Calculated properties

When a surface Ru atom (bonded to 9 Ru, and to O of the adsorbate; level with the adsorbate-free surface's top heavy atom) beside reacted MeCHO (split into C2H3O (on Ru) and H (on Ru)) on clean (0001) surface of ruthenium (0.99 nm⁻² coverage) is calculated with r2SCAN on r2SCAN+rVV10 geometries (remark: other products may be lower), the net Bader charge of the ruthenium atom in the ground state is 0.18 e and the final-state partial charge on Ru from Bader analysis, including the charge of the core hole is -0.11 e.